Calculations on Sr2HgOsO6 in Fm-3m with GGA-PBEsol yield a D(E) averaged from about 0.2 eV below to about 0.2 eV above EF of 0.440 states/eV per atom, a spin polarisation near the Fermi level of 97.85 % and a maximum local spin moment of 1.288 Bohr magnetons.